* cubic zinc(II) selenide: derived from G0W0 with the Wannier-Mott model (from r2SCAN) calculated mismatch between the optical gap and 2.5 eV 0.24 eV